sapphire (alumina), Al-site Na (NaAl), most favourable atomic arrangement for each defect charge
functional: DD-r2SCAN
remark: the supercell may bias an open shell's anisotropy; not checked against measurements
lowest principal elastic dipole moment at charge -1 and EF = Ev (positive sign: defect expands the lattice): 9.7 eV
intermediate principal value of the elastic dipole tensor (positive = expansive) for charge state -1, Fermi level at the VBM: 16.6 eV
largest principal value of the elastic dipole tensor in charge state -1 with the Fermi level at the VBM (positive for lattice expansion): 21.2 eV

silicon (Si), vacancy–Al defect pair (VSi–AlSi), in the lowest-lying minimum on its diffusion path
functional: DD-r2SCAN
remark: the same calculation in r2SCAN missed its lab check
algebraically smallest eigenvalue of Pij, the elastic dipole tensor, in the 0 charge state (positive if the crystal expands): -21.6 eV
second-largest principal component of the elastic dipole tensor for charge state 0 (positive if the defect expands the lattice): -10.4 eV
largest eigenvalue of the defect force-dipole tensor at charge 0 (positive when the defect expands the lattice): -4.7 eV

diamond-cubic Ge [Fd-3m], As on Ge's site next to interstitial F, in its lowest form at each charge
functional: HSE06 hybrid DFT
algebraically smallest eigenvalue of Pij, the elastic dipole tensor, in the 0 charge state (positive if the crystal expands): 3.7 eV
second-largest principal component of the elastic dipole tensor for charge state 0 (positive if the defect expands the lattice): 3.7 eV
largest eigenvalue of the defect force-dipole tensor at charge 0 (positive when the defect expands the lattice): 4.6 eV

gallium nitride (GaN), W interstitial (Wᵢ), in the lowest-lying minimum on its diffusion path
functional: HSE06 hybrid DFT
remark: the supercell may bias an open shell's anisotropy; not checked against measurements
lowest principal elastic dipole moment at charge +3 and EF = Ev (positive sign: defect expands the lattice): 17.5 eV
intermediate principal value of the elastic dipole tensor (positive = expansive) for charge state +3, Fermi level at the VBM: 30.4 eV
largest principal value of the elastic dipole tensor in charge state +3 with the Fermi level at the VBM (positive for lattice expansion): 30.8 eV

InGaZnO4 [P2/m], P on O's site, with its cations ordered, in its lowest form at each charge
functional: r2SCAN meta-GGA
remark: not checked against measurements
lowest principal elastic dipole moment at charge -1 and EF = Ev (positive sign: defect expands the lattice): 16.9 eV
intermediate principal value of the elastic dipole tensor (positive = expansive) for charge state -1, Fermi level at the VBM: 18.4 eV
largest principal value of the elastic dipole tensor in charge state -1 with the Fermi level at the VBM (positive for lattice expansion): 19.1 eV

beta-Si3N4 [P63/m], interstitial Cr, in the lowest form on its migration path
functional: DFT (PBEsol)
remark: the supercell may bias an open shell's anisotropy; not checked against measurements
lowest principal elastic dipole moment at charge +2 and EF = Ev (positive sign: defect expands the lattice): -1.2 eV
intermediate principal value of the elastic dipole tensor (positive = expansive) for charge state +2, Fermi level at the VBM: 1.3 eV
largest principal value of the elastic dipole tensor in charge state +2 with the Fermi level at the VBM (positive for lattice expansion): 8.4 eV

4H-SiC [P63mc], B on C's site next to B on Si's site, in its lowest form at each charge
functional: HSE06 hybrid DFT
remark: not checked against measurements
algebraically smallest eigenvalue of Pij, the elastic dipole tensor, in the 0 charge state (positive if the crystal expands): -1.7 eV
second-largest principal component of the elastic dipole tensor for charge state 0 (positive if the defect expands the lattice): 0.3 eV
largest eigenvalue of the defect force-dipole tensor at charge 0 (positive when the defect expands the lattice): 1.1 eV

rhombohedral lanthanum aluminate [R-3c, rhombohedral], H–H defect pair (Hᵢ–Hᵢ), most favourable atomic arrangement for each defect charge
functional: r2SCAN meta-GGA
remark: rough, as the host's stress is far from linear; not checked against measurements
lowest principal elastic dipole moment at charge +2 and EF = Ev (positive sign: defect expands the lattice): 3.5 eV
intermediate principal value of the elastic dipole tensor (positive = expansive) for charge state +2, Fermi level at the VBM: 7.2 eV
largest principal value of the elastic dipole tensor in charge state +2 with the Fermi level at the VBM (positive for lattice expansion): 19.9 eV

beta-Ga2O3 [C2/m], Co on Ga's site, in its lowest form at each charge
functional: HSE06 hybrid DFT
remark: the supercell may bias an open shell's anisotropy; not checked against measurements
lowest principal elastic dipole moment at charge +1 and EF = Ev (positive sign: defect expands the lattice): -6.4 eV
intermediate principal value of the elastic dipole tensor (positive = expansive) for charge state +1, Fermi level at the VBM: -5.3 eV
largest principal value of the elastic dipole tensor in charge state +1 with the Fermi level at the VBM (positive for lattice expansion): -5.1 eV

tetragonal rutile tin dioxide, vacancy–F defect pair (VO–FO), most favourable atomic arrangement for each defect charge
functional: r2SCAN meta-GGA
remark: not checked against measurements
lowest principal elastic dipole moment at charge +1 and EF = Ev (positive sign: defect expands the lattice): -2.8 eV
intermediate principal value of the elastic dipole tensor (positive = expansive) for charge state +1, Fermi level at the VBM: 0.3 eV
largest principal value of the elastic dipole tensor in charge state +1 with the Fermi level at the VBM (positive for lattice expansion): 9.3 eV

alpha-quartz SiO2 [P3221], F on O's site next to interstitial H, in its lowest form at each charge
functional: DD-r2SCAN
remark: the pair may not be bound; not checked against measurements
lowest principal elastic dipole moment at charge -2 and EF = Ev (positive sign: defect expands the lattice): 1.0 eV
intermediate principal value of the elastic dipole tensor (positive = expansive) for charge state -2, Fermi level at the VBM: 4.8 eV
largest principal value of the elastic dipole tensor in charge state -2 with the Fermi level at the VBM (positive for lattice expansion): 5.9 eV

aluminum nitride (AlN), H interstitial (Hᵢ), most favourable atomic arrangement for each defect charge
functional: HSE06 hybrid DFT
remark: not checked against measurements
lowest principal elastic dipole moment at charge -1 and EF = Ev (positive sign: defect expands the lattice): 2.5 eV
intermediate principal value of the elastic dipole tensor (positive = expansive) for charge state -1, Fermi level at the VBM: 6.9 eV
largest principal value of the elastic dipole tensor in charge state -1 with the Fermi level at the VBM (positive for lattice expansion): 6.9 eV